Simulation summary

PBEsol run on YAuSn (P63mc) (remark: doubtful) finished: electrical resistivity at 300 K = 43.5 μΩ-cm